Relaxed structures from a DFT study of these cases:
- a Si dangling bond (backed by two Si and one O) with Al in place of the Si near the interface of SiO2 on Si0.75Ge0.25(001) strained to Si
- a Si dangling bond (backed by two Si and one O) near the interface of SiO2 on Si0.75Ge0.25(001) strained to Si

They can include metastable forms and reference structures, such as a clean host or a free molecule. Learned potentials proposed many of the starting structures, and made any amorphous part.

A periodic cell (AlGe20H5O69Si112), relaxed in HSE06:
207
Lattice="10.8886 0 0 0 10.8886 0 0.5327 0.1803 30.2467" pbc="T T T"
O 2.863 8.152 0.204
O 8.348 2.719 0.292
Si 1.675 7.089 0.631
Si 4.285 4.074 0.694
Si 4.019 9.232 0.691
Al 1.417 1.205 0.797
Si 7.263 1.575 0.769
Si 9.471 3.792 0.847
Si 7.568 7.417 0.772
Si 9.26 9.182 0.794
Si 2.82 5.442 1.932
Si 5.672 2.753 2.047
Si 8.375 5.543 1.975
Si 0.157 8.212 2.022
Si 5.679 8.165 1.972
Si 2.985 10.827 2.062
Si 8.323 10.883 2.123
Si 0.119 2.693 2.167
Si 4.264 6.78 3.298
Si 4.284 1.381 3.387
Si 1.532 4.097 3.391
Si 7.019 4.155 3.371
Si 9.743 6.81 3.407
Si 1.539 9.536 3.401
Si 6.906 9.556 3.433
Si 9.688 1.315 3.497
Si 2.917 2.752 4.735
Si 2.931 8.164 4.703
Si 8.343 8.193 4.731
Si 8.355 2.771 4.758
Ge 0.176 5.434 4.815
Ge 5.579 5.433 4.764
Ge 0.165 10.835 4.842
Ge 5.58 10.909 4.841
Ge 1.554 1.397 6.171
Ge 7.004 1.423 6.193
Si 4.233 4.07 6.176
Si 9.684 4.065 6.192
Ge 1.588 6.84 6.175
Ge 6.984 6.841 6.159
Si 4.203 9.504 6.174
Si 9.657 9.488 6.2
Si 8.336 5.433 7.537
Si 0.157 8.168 7.548
Si 5.584 8.191 7.548
Si 2.882 10.875 7.55
Si 0.153 2.73 7.566
Si 5.597 2.756 7.56
Si 2.914 5.437 7.565
Si 8.346 10.89 7.563
Si 4.225 1.385 8.877
Si 9.677 1.375 8.933
Si 1.545 4.067 8.902
Si 6.984 4.087 8.913
Si 4.241 6.831 8.926
Si 9.687 6.798 8.885
Si 1.514 9.521 8.904
Si 6.956 9.539 8.9
Si 8.329 8.165 10.221
Si 2.916 2.739 10.272
Si 8.331 2.748 10.3
Ge 5.606 5.439 10.302
Ge 11.036 5.408 10.274
Si 2.881 8.201 10.284
Ge 5.558 10.911 10.274
Ge 11.031 10.865 10.309
Si 9.623 9.475 11.647
Ge 1.569 1.375 11.686
Ge 6.918 1.42 11.71
Si 4.244 4.069 11.696
Si 9.684 4.069 11.704
Ge 1.541 6.795 11.681
Ge 7.007 6.838 11.7
Si 4.192 9.571 11.684
Si 11.065 2.723 13.041
Si 10.957 8.109 13.008
Si 5.577 8.238 12.993
Si 8.249 10.82 12.985
Si 2.938 5.43 13.069
Si 8.361 5.433 13.094
Si 2.887 10.904 13.138
Si 5.555 2.784 13.163
Si 9.633 1.292 14.236
Si 1.442 9.436 14.311
Si 1.576 4.057 14.401
Si 4.288 6.889 14.366
Si 6.896 9.529 14.421
Si 6.996 4.139 14.493
Si 9.662 6.807 14.492
Si 4.202 1.423 14.561
Si 10.913 10.756 15.573
Si 8.393 2.651 15.675
Si 2.822 8.156 15.691
Ge 11.109 5.415 15.796
Ge 5.789 5.745 15.835
Si 8.274 8.214 15.795
Si 3.032 2.971 15.942
Ge 5.597 10.916 15.897
O 1.078 0.885 16.304
Si 10.086 3.625 16.953
Si 7.319 1.168 17.131
Si 4.22 4.603 17.069
Si 1.828 6.572 17.11
Si 3.969 9.611 17.081
Si 9.424 9.757 17.067
Si 0.812 2.014 17.432
O 2.32 2.626 17.435
Ge 6.946 7.183 17.503
O 3.042 5.608 17.633
O 8.385 10.909 17.624
H 3.039 10.538 17.78
O 5.041 3.988 18.33
H 9.639 4.005 18.304
O 6.83 2.033 18.423
O 1.106 7.208 18.42
O 10.005 8.959 18.375
Si 5.339 8.571 18.608
O 11.184 1.238 18.753
Si 6.337 3.417 19.094
Si 10.637 7.679 19.146
O 7.559 4.487 19.158
O 9.594 6.43 19.196
Si 8.016 6.039 19.391
O 5.915 9.875 19.442
O 4.768 7.549 19.764
Si 10.898 1.272 20.337
O 5.848 3.111 20.586
O 11.045 8.173 20.627
O 9.312 1.222 20.709
O 0.648 2.642 20.866
Si 5.613 10.44 20.932
O 4.619 0.816 20.993
O 7.747 6.345 20.976
O 0.675 10.814 20.956
O 3.243 3.001 21.164
Si 4.691 2.373 21.426
Si 4.564 7.703 21.368
O 7.011 10.935 21.538
O 1.601 4.991 21.582
Si 10.901 9.471 21.575
Si 1.778 3.375 21.743
O 3.043 7.293 21.712
Si 8.566 0.28 21.808
O 4.91 9.238 21.765
O 9.316 9.736 21.795
O 5.536 6.738 22.213
Si 7.023 6.153 22.418
Si 2.31 6.1 22.518
O 6.952 4.596 22.872
O 5.146 2.588 22.964
O 0.718 9.194 22.986
O 1.539 2.843 23.244
O 8.699 0.956 23.258
O 3.439 5.296 23.352
O 1.258 6.703 23.569
O 7.739 6.989 23.608
Si 6.152 3.536 23.809
H 1.983 3.248 23.992
Si 0.647 8.078 24.143
O 7.143 2.57 24.627
O 10.026 7.784 24.566
Si 8.028 1.223 24.692
O 5.3 4.38 24.897
Si 3.883 5.141 24.885
Si 8.572 7.269 24.968
O 7.116 10.827 25.125
O 1.471 8.6 25.403
O 2.719 4.213 25.532
O 4.013 6.581 25.584
O 9.247 1.494 25.706
O 8.675 5.884 25.81
O 7.932 8.434 25.902
O 5.418 8.812 26.003
H 2.88 10.604 26.045
Si 6.836 9.599 26.154
O 0.668 2.766 26.326
Si 2.151 9.452 26.589
Si 4.5 7.656 26.692
Si 10.081 2.286 26.827
Si 1.944 3.618 26.815
O 9.286 3.651 27.212
Si 8.894 5.223 27.269
O 3.21 8.422 27.3
O 2.963 2.644 27.603
O 0.991 9.971 27.583
O 6.867 10.28 27.63
O 1.541 4.866 27.747
O 5.174 4.1 27.751
O 5.306 6.795 27.815
O 10.282 1.22 28.024
O 10.087 6.056 28.019
O 7.504 5.344 28.081
O 5.195 1.442 28.152
Si 4.377 2.815 28.349
Si 5.926 5.405 28.377
Si 11.147 10.899 28.687
Si 6.117 0.255 28.773
Si 0.539 5.564 28.8
O 10.158 9.928 29.537
O 1.361 0.667 29.638
O 1.372 6.728 29.557
H 7.777 7.342 29.595
O 5.178 10.133 29.61
O 7.219 0.98 29.699
O 10.938 4.442 29.842
O 4.063 3.144 29.929
O 5.675 5.287 29.978
